When the reaction SiH3(NSi2H6) → SiH2(NSi2H6)* + H* at a full inhibitor layer of aniline (bound by aniline → C6H6N* + ½ H2; 2.7 per nm²) on pristine W(110) (cell footprint 1.48 nm²) is calculated with optB88-vdW//r²SCAN+rVV10 (remark: not checked against measurements; the inhibitors move aside, over an unknown barrier), the E(adsorbed products) − E(separated reactants) is -2.04 eV.
When the reaction N-H* + Ru(C6H6)(chd) → N-Ru(C6H6)(chd·H)* (Ru(C6H6)(chd) = (benzene)(1,3-cyclohexadiene)ruthenium) on β-Si3N4(0001) surface terminated with 6.0 OH nm⁻² and 6.0 NH nm⁻² (cell footprint 1.50 nm²) is calculated with optB88-vdW//r²SCAN+rVV10 (remark: not checked against measurements; other bonds change too; the path runs on past a lower product; the slab has a lower form), the E(adsorbed products) − E(separated reactants) is 2.14 eV.
We ran rev-vdW-DF2//r²SCAN+rVV10 on the reaction Ru(EtCp)2 → C14H17Ru* + H* (by C-H scission, on the surface's metal atoms; Ru(EtCp)2 = bis(ethylcyclopentadienyl)ruthenium) at a full inhibitor layer of (dimethylamino)trimethylsilane (bound by SiMe3(NMe2) → SiC3H9* + C2H6N*; 1.1 per nm²) on Mo(110), with half a layer of O in threefold hollows (2×1) (1.82 nm² cell) (remark: not checked against measurements; the inhibitors move aside, over an unknown barrier) and found that its E(adsorbed products) − E(separated reactants) is 0.27 eV.
We ran optB88-vdW//r²SCAN+rVV10 on the reaction Ru(EtCp)2 → Ru(EtCp)* + EtCp* (Ru(EtCp)2 = bis(ethylcyclopentadienyl)ruthenium) on hydroxylated w-ZnO(0001) with 5.6 bridging OH nm⁻² (cell footprint 1.08 nm²) (remark: not checked against measurements; the polar slab has an unscreened field) and found that its E(adsorbed products) − E(separated reactants) is -0.87 eV.
When the reaction SiH2(NEt2)2 → C8H21N2Si* + H* (by C-H scission; SiH2(NEt2)2 = bis(diethylamino)silane) at a full inhibitor layer of butanethiol (bound by BuSH → C4H9S* + ½ H2; 6.1 per nm²), less one molecule per cell, on bare Cu(111) (1.48 nm² cell) is calculated with r²SCAN+rVV10 (remark: not checked against measurements), the E(adsorbed products) − E(separated reactants) is 1.11 eV.
When the reaction HfCl4 → HfCl3* + Cl* at a full inhibitor layer of pivalic acid (bound by tBuCOOH + OH* → C5H9O2* + H2O; 3.3 per nm²), less one molecule per cell, on amorphous HfO2 surface bearing 6.7 OH groups per nm² (cell footprint 1.19 nm²) is calculated with optB88-vdW//r²SCAN+rVV10 (remark: not checked against measurements; in the adsorbed product the ligand only bridges to the surface; one patch of a glass that a learned potential made), the E(adsorbed products) − E(separated reactants) is -1.97 eV.
We ran optB88-vdW//r²SCAN+rVV10 on the reaction [C2H5S]* + Ru(EtCp)2 → EtCp* + [C2H5S]Ru(EtCp) (Ru(EtCp)2 = bis(ethylcyclopentadienyl)ruthenium) at a full inhibitor layer of diethyl disulfide (bound by Et2S2 → 2 C2H5S*; 2.8 per nm²), less one molecule per cell, on bare TiN(100) (1.78 nm² cell) (remark: not checked against measurements) and found that its reaction energy including product desorption, relative to the separated reactants is 1.99 eV.
When the reaction Ta(NMe2)5 → Ta(NMe2)4* + NMe2* (Ta(NMe2)5 = pentakis(dimethylamido)tantalum) at a full inhibitor layer of aniline (bound by aniline → C6H6N* + ½ H2; 3.9 per nm²), less one molecule per cell, on bare cubic TaN(100), distorted (1.54 nm² cell) is calculated with rev-vdW-DF2//r²SCAN+rVV10 (remark: not checked against measurements; a product has no bond to the surface, and might desorb; its electronic state is in doubt; the ideal slab's distortion is peculiar to this cell), the E(adsorbed products) − E(separated reactants) is 0.07 eV.
When the reaction O-[C3H9Si]* + ZrCp(NMe2)3 → O-Zr(C5H5)(NMe2)2* + [C3H9Si]NMe2 (ZrCp(NMe2)3 = (cyclopentadienyl)tris(dimethylamido)zirconium) at a full inhibitor layer of (dimethylamino)trimethylsilane (bound by SiMe3(NMe2) + H* → SiC3H9* + C2H7N; 2.8 per nm²), less one molecule per cell, on amorphous SiO2 surface bearing 4.1 OH groups per nm² (cell footprint 1.45 nm²) is calculated with rev-vdW-DF2//r²SCAN+rVV10 (remark: not checked against measurements; a spectator ligand has slipped on or left its metal; one patch of a glass that a learned potential made; the slab has a lower form), the E(adsorbed products) − E(separated reactants) is 0.41 eV.
We ran ωB97M-V//r²SCAN+rVV10 on the reaction Si-H* + Ge2H6 → Si-GeH3* + GeH4 on Si(110), with one H on each top Si atom (1.25 nm² cell) (remark: not checked against measurements) and found that its reaction energy (from the separated reactants to the separated products, with the product in its lowest form found) is -0.08 eV.
When the reaction [C5H4N]H* + HfCl4 → [C5H4N]HfCl3* + HCl at a full inhibitor layer of pyridine (bound by pyridine → C5H4N* + H*; 2.0 per nm²) on amorphous MoO3 with 4.1 × 10¹⁴ OH/cm² (model of Mo native oxide) (cell footprint 1.46 nm²) is calculated with optB88-vdW//r²SCAN+rVV10 (remark: not checked against measurements; a structure isn't fully relaxed; one patch of a glass that a learned potential made), the reaction energy including product desorption, relative to the separated reactants is -0.23 eV.
We ran r²SCAN+rVV10 on the reaction [C4H9O3P]H* + MoO2Cl2 → [C4H9O3P]MoO2Cl* + HCl at a full inhibitor layer of butylphosphonic acid (bound by BuPO3H2 → PC4H10O3* + ½ H2; 4.8 per nm²) on pristine Pt(111) (cell footprint 1.67 nm²) (remark: not checked against measurements; a chelated product may be lower) and found that its E(adsorbed products) − E(separated reactants) is 0.07 eV and its reaction energy including product desorption, relative to the separated reactants is 0.38 eV.
We ran optB88-vdW//r²SCAN+rVV10 on the reaction O-H* + MoOCl4 → O-MoOCl3* + HCl on hydroxylated rutile SnO2(110) (4.7 terminal and 4.7 bridging OH per nm²) (cell footprint 1.29 nm²) (remark: not checked against measurements; other bonds change too; sensitive to the slab's thickness) and found that its E(adsorbed products) − E(separated reactants) is -0.74 eV, its reaction energy including product desorption, relative to the separated reactants is -0.23 eV and its desorption energy of the gaseous by-product is 0.51 eV.
We ran r²SCAN+rVV10 on the reaction C2H5O* → C2H5* + O* at a full inhibitor layer of ethanol (bound by EtOH → C2H5O* + ½ H2; 5.4 per nm²) on pristine Co(0001) (cell footprint 1.47 nm²) (remark: this method missed its lab check on layers' densities and losses; the products may lie far above their lowest places) and found that its reaction energy with products adsorbed is 0.30 eV.
We ran optB88-vdW//r²SCAN+rVV10 on the reaction O-H* + Hf(NMe2)4 → O-Hf(NMe2)3* + HNMe2 (Hf(NMe2)4 = tetrakis(dimethylamido)hafnium) at a full inhibitor layer of 3-hexyne (bound by hexyne + H* → C6H11*; 2.7 per nm²), less one molecule per cell, on amorphous WO3 with 4.1 OH per nm² (a model of tungsten's native oxide) (1.46 nm² cell) (remark: not checked against measurements; one patch of a glass that a learned potential made; other bonds change too) and found that its E(adsorbed products) − E(separated reactants) is -1.68 eV and its reaction energy including product desorption, relative to the separated reactants is -0.77 eV.
We ran RPBE//r²SCAN+rVV10 on the reaction C2H5O* + H2 → EtOH + H* at a full inhibitor layer of ethanol (bound by EtOH → C2H5O* + H*; 5.1 per nm²) on pristine C54-TiSi2(001) (cell footprint 1.57 nm²) (remark: r2SCAN+rVV10 missed its lab check on layers' densities and losses; other bonds change too; the reference surface relaxed to a lower form; the slab has a lower form; the surface rearranged as it relaxed) and found that its E(adsorbed products) − E(separated reactants) is 0.53 eV, its reaction energy including product desorption, relative to the separated reactants is 0.59 eV and its desorption energy of the gaseous by-product is 0.05 eV.
We ran r²SCAN+rVV10 on the reaction Ru(dmbd)(CO)2* + H2 → Ru(dmbd)(CO)2(H2) (which leaves the surface) on wurtzite CoO(0001) with 5.7 bridging OH per nm² (a model of cobalt's native oxide), carrying the product of Ru(dmbd)(CO)3 → Ru(dmbd)(CO)2* + CO (cell footprint 1.40 nm²) (remark: not checked against measurements; other bonds change too) and found that its E(adsorbed products) − E(separated reactants) is 0.15 eV, its reaction energy including product desorption, relative to the separated reactants is 1.63 eV and its desorption energy of the gaseous by-product is 1.48 eV.
We ran rev-vdW-DF2//r²SCAN+rVV10 on the reaction Ru(tmm)(CO)3 → Ru(tmm)(CO)3* (between the inhibitors; Ru(tmm)(CO)3 = tricarbonyl(trimethylenemethane)ruthenium) at a full inhibitor layer of (dimethylamino)dimethyl(octyl)silane (bound by SiMe2(nOct)(NMe2) → SiC12H28N* + ½ H2; 1.9 per nm²), less one molecule per cell, on pristine Ru(0001) (cell footprint 1.57 nm²) (remark: not checked against measurements; the reference layer relaxed to a lower form) and found that its E(adsorbed products) − E(separated reactants) is -2.78 eV.
We ran optB88-vdW//r²SCAN+rVV10 on the reaction Mo(CO)6 → Mo(CO)5* + CO* on bare WC(0001), W-terminated (cell footprint 0.88 nm²) (remark: not checked against measurements) and found that its ΔE_rxn (separated reactants → adsorbed products, surface annealed) is -5.08 eV.
We ran rev-vdW-DF2//r²SCAN+rVV10 on the reaction Ru(dmbd)(CO)3 → RuC9H10O3* (in which the surface's O-H bond parts; Ru(dmbd)(CO)3 = tricarbonyl(2,3-dimethylbutadiene)ruthenium) on hydroxylated hexagonal La2O3(0001) slab with a surface OH concentration of 10.0 nm⁻² (cell footprint 1.20 nm²) (remark: not checked against measurements; the slab has a lower form; the surface has many forms, and lower ones may exist) and found that its E(adsorbed products) − E(separated reactants) is -1.02 eV.